Computed values

Q: What does HSE06 hybrid DFT give for a (100) slab of Ag₃Cu in P4/nmm, No. 129 (t_film = 5.7 Å)?
A: The density of states within about 0.2 eV of the Fermi level is 0.256 states/eV per atom.

Task: estimate the EAM (force field) result for TaCo₄ in I4/m, No. 87.
Answer: volume 12.2 Å³ per atom

Q: What does r2SCAN meta-GGA give for a (100) slab of MnFe₅Ni₆ in C2/m, No. 12 (t_film = 12.2 Å) (remark: doubtful: this method may have relaxed the cell to another structure than the given one)?
A: The net magnetic moment is 1.93 μB per atom.

Task: estimate the HSE06 hybrid DFT result for a (100)-oriented slab of CoSn₂ (approx. thickness 13 Å, Zr instead of the outermost Sn).
Answer: work function 3.00 eV